DFT results

PBEsol run on Al2As2GaP (I-4m2), +2.4% biaxial strain in the (001) plane finished: ε⊥ (normal to the (001) plane) = -2.459 %
PET-OMat-S (machine-learned potential) run on RhTe2Ti6 (P-62m) finished: C44 = 52.84 GPa, Poisson's ratio νH in the Hill approximation = 0.336, speed of sound (longitudinal, polycrystalline) = 5.051 km s⁻¹, vt (polycrystal) = 2.513 km s⁻¹, Debye temperature derived from elastic moduli = 320.0 K